Simulation summary

Formula, Case, Method, Hirshfeld spin on the C not bound to H, Spin population (Hirshfeld) of the OH moiety
gaseous tBuOH⁺, "doublet, cation of: tert-butanol", ωB97X-D3(BJ), 0.16, 0.31